{"compound": "CH3OH* + O* → CH3O* + OH* over Ru(0001) at an O precoverage of 5.9 per nm²", "system": "slab area 1.02 × 10⁻¹⁴ cm² per cell", "method": "RPBE//rev-vdW-DF2", "reaction barrier referenced to the separately adsorbed reactants [eV]": 0.44, "reverse barrier height, E_b,rev, from products at infinite separation on the surface [eV]": 0.00, "ΔE_TS relative to the clean surface (gas-phase reference for both) [eV]": 0.40}
{"compound": "the reaction Zr(C2H5)CpCl2* + H* → ZrCpCl2* + C2H6* on Al-terminated D023-ZrAl3(110)", "method": "RPBE//rev-vdW-DF2", "remark": "a bond is so stretched that an adsorbate may be little more than its pieces; the barrier may be far too high, as the path may not begin at the reactant's lowest pose; the path may not begin at the reactant's pose", "reaction barrier referenced to the separately adsorbed reactants [eV]": 0.63}
{"compound": "reaction Ir(cod)(Cp)* + O* → Ir(cyclo[CCH2CH2CHCHCH2CH2CH])(Cp)* + OH* on Ir(111) precovered with 7.4 O per nm²", "system": "1.61 nm² cell, cod: 1,5-cyclooctadiene", "method": "rev-vdW-DF2", "remark": "this method missed its lab check on clean surfaces' barriers; the barrier may be too high, as the path starts above the reactants' lowest state", "reaction barrier referenced to the separately adsorbed reactants [eV]": 1.51}
{"compound": "reaction Ni(tmeda)(C2H5)Cl* + H* → Ni(tmeda)Cl* + C2H6* on Al-terminated NiAl(100)", "system": "tmeda: tetramethylethylenediamine", "method": "rev-vdW-DF2", "remark": "this method missed its lab check; a bond is so stretched that an adsorbate may be little more than its pieces; a pose with a barely broken bond is lower; an earlier saddle may be higher; the top lies below the separated reactants or products", "reaction barrier referenced to the separately adsorbed reactants [eV]": -0.26}